compound	space group	functional	colour CIELAB (L*)	colour CIELAB (a*)	colour CIELAB (b*)	colour CIELAB (C*)
Co6AlGe	P4/mmm	DFT-r2SCAN	82	1	13	13
Co8Cu	I4/mmm	DFT-r2SCAN	83	2	3	3
AlCuNiZn	P4mm	DFT-r2SCAN	72	13	-1	14
La2RhSi	P2_1/m	DFT-r2SCAN	74	2	-1	2
Al2Au4Sr3	C2/m	DFT-r2SCAN	80	2	3	4
ScZrPtZn	Pmmm	DFT-r2SCAN	76	2	7	7
Pd5Cu5B2	F-43m	DFT-r2SCAN	81	2	3	4
VCr4Al	F-43m	DFT-r2SCAN	85	-2	2	3
BaAg4Zn4	I4/m	DFT-r2SCAN	89	-3	6	7
CInScZr2	P4/mmm	DFT-r2SCAN	77	0.00	-8	8
Au6InZn8	R-3	DFT-r2SCAN	84	5	2	5
PdSiSr	P2_13	DFT-r2SCAN	77	-2	-1	2
Ba4Pt3Zn	Pmm2	DFT-r2SCAN	72	0.00	0.00	0.00
Mg2Pd2Au3	C2/m	DFT-r2SCAN	81	0.00	6	6
SnTa	P2_13	DFT-r2SCAN	74	1	3	4
BiMg2Sn2	P2_1/m	r2SCAN+rVV10	92	-2	17	18